{"formula": "SiMe3(OEt) adsorbed on bare α-MoO3(010)", "case": "coverage 0.77 per nm², reacted: split into SiC4H11O (on O) and CH3O (with O from the surface, unbound), 1 Si-C bond opened", "xc": "HSE06-D3//r2SCAN+rVV10", "remark": "not checked against measurements; other products may be lower", "reactive adsorption energy E_ads vs. gas-phase adsorbate (more negative = stronger binding) [eV]": -1.11}
{"formula": "XeF2 adsorbed on hydroxylated anatase TiO2(001) with 4.7 × 10¹⁴ terminal OH per cm²", "case": "coverage 0.78 per nm², reacted: split into Xe (unbound) and 2 × F (on Ti), 2 Xe-F bonds opened", "xc": "ωB97M-V//r2SCAN+rVV10", "remark": "not checked against measurements; the real surface's reconstruction is left out; other products may be lower", "reactive adsorption energy E_ads vs. gas-phase adsorbate (more negative = stronger binding) [eV]": -2.23}
{"formula": "Si(nPr)Cl3 adsorbed on bare Ru(0001)", "case": "coverage 0.99 per nm², reacted: split into SiC3H7Cl2 (on Ru) and Cl (on Ru), 1 Si-Cl bond opened", "xc": "vdW-DF2", "remark": "the same calculation in r2SCAN+rVV10 missed its lab check; other products may be lower", "reactive adsorption energy E_ads vs. gas-phase adsorbate (more negative = stronger binding) [eV]": -1.94}
{"formula": "HBr adsorption complex on OH-covered amorphous HfO2, with 6.7 OH groups/nm²", "case": "coverage 0.84 per nm², reacted: split into Br (unbound) and H (on O), 1 Br-H bond opened", "xc": "ωB97M-V//r2SCAN+rVV10", "remark": "not checked against measurements; one small patch, and a learned potential made the glass; other products may be lower", "reactive adsorption energy E_ads vs. gas-phase adsorbate (more negative = stronger binding) [eV]": -1.33}
{"formula": "SiHCl3 adsorbed on bare Si0.5Ge0.5(100), with buckled dimers (p(2×2))", "case": "coverage 0.82 per nm², reacted: split into SiHCl2 (on Ge) and Cl (on Si), 1 Si-Cl bond opened", "xc": "ωB97M-V//r2SCAN+rVV10", "remark": "the same calculation in r2SCAN+rVV10 missed its lab check; one random arrangement of the alloy; other products may be lower", "reactive adsorption energy E_ads vs. gas-phase adsorbate (more negative = stronger binding) [eV]": -2.33}
{"formula": "TiCl4 adsorbed on bare IrO2(110)", "case": "coverage 0.83 per nm², reacted: split into TiCl3 (on Ir and O) and Cl (on Ir), 1 Ti-Cl bond opened", "xc": "vdW-DF2", "remark": "the same calculation in r2SCAN+rVV10 missed its lab check; the thin slab distorts; other products may be lower", "reactive adsorption energy E_ads vs. gas-phase adsorbate (more negative = stronger binding) [eV]": -3.86}
{"formula": "NiCp2 adsorbed on α-cristobalite SiO2(101) with 2.4 OSiMe3 and 2.4 OH per nm²", "case": "coverage 0.61 per nm², reacted: NiC11H13 (with CH3 from the surface, on Si), 2 Ni-C bonds opened", "xc": "r2SCAN+rVV10", "remark": "not checked against measurements; one of several forms of this termination; other products may be lower", "reactive adsorption energy E_ads vs. gas-phase adsorbate (more negative = stronger binding) [eV]": -0.55}
{"formula": "TaCl5/C54-TiSi2(001) adsorption system with a bare substrate", "case": "coverage 0.64 per nm², reacted: split into TaCl4 (on Si and Ti) and Cl (on Ti), 1 Ta-Cl bond opened", "xc": "optB88-vdW", "remark": "not checked against measurements; the thin slab distorts; the surface is metastable, as it has a lower form; other products may be lower", "reactive adsorption energy E_ads vs. gas-phase adsorbate (more negative = stronger binding) [eV]": -5.55}
{"formula": "HI adsorbed on hydroxylated monoclinic ZrO2(-111), with 4.5 bridging OH per nm²", "case": "coverage 0.75 per nm², reacted: split into I (on Zr) and H (on O), 1 I-H bond opened", "xc": "rev-vdW-DF2//r2SCAN+rVV10", "remark": "not checked against measurements; other products may be lower", "reactive adsorption energy E_ads vs. gas-phase adsorbate (more negative = stronger binding) [eV]": -1.68}
{"formula": "acetic acid adsorbed on bare bixbyite Y2O3(111)", "case": "coverage 0.52 per nm², reacted: split into C2H3O2 (on Y) and H (on O), 1 O-H bond opened", "xc": "r2SCAN+rVV10", "remark": "other products may be lower", "reactive adsorption energy E_ads vs. gas-phase adsorbate (more negative = stronger binding) [eV]": -3.46}
{"formula": "AlMe3 adsorbed on GaN(0001), with three Cl for every four top Ga atoms", "case": "coverage 0.95 per nm², reacted: split into AlC2H6Cl (with Cl from the surface, unbound) and CH3 (on Ga), 1 Al-C bond opened", "xc": "r2SCAN+rVV10", "remark": "not checked against measurements; the slab has an unscreened polarization field; counts from the monomer, though the vapour can be largely dimers; other products may be lower", "reactive adsorption energy E_ads vs. gas-phase adsorbate (more negative = stronger binding) [eV]": -1.12}
{"formula": "adsorbed HCl on clean GaP(110)", "case": "coverage 0.80 per nm², reacted: split into Cl (on Ga) and H (on P), 1 Cl-H bond opened", "xc": "RPBE-D3//r2SCAN+rVV10", "remark": "the same calculation in r2SCAN+rVV10 missed its lab check; other products may be lower", "reactive adsorption energy E_ads vs. gas-phase adsorbate (more negative = stronger binding) [eV]": -1.20}